Calculated properties

At the PET-OMat-S (machine-learned potential) level, KRuS3 (space group R-3m) shows an incompressibility of 24 GPa.